monoclinic Ti$_6$C$_3$N$_2$ (C2/m); optB88-vdW; density of states within about 0.4 eV of the Fermi level 0.366 states/eV per atom
orthorhombic Ti$_5$MnIr$_6$ (Immm), neutral Mn-on-Ir antisite (Mn$_{\mathrm{Ir}}$) (13-fold site), 24-atom simulation cell; BEEF-vdW; density of states within about 0.4 eV of the Fermi level 0.671 states/eV per atom; spin polarisation near the Fermi level -8.66 %; net spin moment of the cell 2.801 μB; largest spin moment on one atom 2.102 μB
CaPdNiP2, (100) film, about 8 Å thick, with La for the outermost Ca; vdW-DF2; work function 3.92 eV
tetragonal TaGeSb (P4/nmm); r2SCAN; density of states within about 0.2 eV of the Fermi level 0.283 states/eV per atom
monoclinic Zn$_2$SiF$_8$ (C2/m), (001) slab, 8.5 Å thin film; HISS; theoretical band gap 8.30 eV
HfNbWC3 (P3m1), (11-20) surface, 4.7 Å film; PBEsol; theoretical band gap 0.00 eV
monoclinic K$_3$TaNb$_2$O$_9$ (Pm); HSE06; theoretical widest gap near the Fermi level 3.523 eV; theoretical gap between filled and empty levels 3.523 eV
cubic SrAu$_4$Sb (F$\bar{4}$3m), neutral Au-on-Sb antisite (Au$_{\mathrm{Sb}}$), 24-atom simulation cell; optPBE-vdW; density of states within about 0.4 eV of the Fermi level 0.341 states/eV per atom